Calculations on In6P4SbAs (Cm) with GFN1-xTB (tight binding) (remark: without LO-TO splitting) yield an ω_max(Γ) of 339 cm⁻¹. With PET-OMat-S (machine-learned potential), we obtain for Al4Ga3Sb5As2 (R3m) an enthalpy of formation of -0.17 eV atom⁻¹. With MACE-MPA-0 (machine-learned potential), we obtain for Pb2CuIn (P4/mmm) an enthalpy of formation of 0.24 eV atom⁻¹. Calculations on Ba5Mn3O10 (I4/mmm) with PBE+U yield a lattice parameter a of 5.527 Å and a length of lattice vector c of 18.97 Å.